Calculations on CaCo₂Si₂ in I4/mmm, #139 with r2SCAN meta-GGA yield a phonon-limited resistivity at 300 K of 12.0 μΩ cm. With DFT (PBEsol), we obtain for NbFe₆Ge₆ in P6/mmm, #191 a phonon-limited resistivity at 300 K of 210.0 μΩ cm. With r2SCAN meta-GGA, we obtain for RuRh₂Ga₃ in P4/mmm, #123 a phonon-limited resistivity at 300 K of 8.9 μΩ cm. Calculations on BaPtAs₂ in Cmcm, #63 with PBEsol + SOC yield a phonon-limited resistivity at 300 K of 43.0 μΩ cm. Calculations on YAuAl₃ in I4mm, #107 with PBEsol + SOC yield a phonon-limited resistivity at 300 K of 18.0 μΩ cm. When Co2MnSi (full-Heusler, Fm-3m) is measured, the resistivity is 21.7 μΩ cm (300 K, given as conductivity). With DFT (PBEsol), we obtain for Co₂MnSi in P4/mmm, #123 a phonon-limited resistivity at 300 K of 7.2 μΩ cm. With PBEsol + SOC, we obtain for ordered W₀.₇₅Mo₀.₂₅ in Fm3̄m, #225 a phonon-limited resistivity at 300 K of 6.6 μΩ cm. Calculations on Nb₄GaSnC₂ in P6̄m2, #187 with PBEsol + SOC yield a phonon-limited resistivity at 300 K of 23.0 μΩ cm. Calculations on Rh2Ga9 in Pc with DFT (PBEsol) yield a phonon-limited resistivity at 300 K of 67.0 μΩ cm. Calculations on NiIr₂ in Immm, #71 with PBEsol + SOC yield a phonon-limited resistivity at 300 K of 12.0 μΩ cm. With r2SCAN meta-GGA, we obtain for TbNiAl₂ in Cmcm, #63 a phonon-limited resistivity at 300 K of 22.0 μΩ cm. With r2SCAN meta-GGA, we obtain for HgSb₂ in P3̄m1, #164 a phonon-limited resistivity at 300 K of 35.0 μΩ cm.